formula & case & method & remark & quadrupole coupling C_Q of ⁷¹Ga [MHz] & field-gradient asymmetry η \\
\hline
amorphous InGaZnO_x (In/Ga/Zn molar ratio 1/3/2) & Ga atom (bonded to 4 O; 2.97 Å from the defect) at interstitial H (charge -1; as H on metal; nearest metals Ga at 1.5 Å, Zn at 2.5 Å, In at 2.5 Å, Ga at 3.0 Å and Zn at 3.4 Å) & r2SCAN & such values missed their lab check; a learned potential made the glass; usually not the lowest form at this charge & -19.1 & 0.69 \\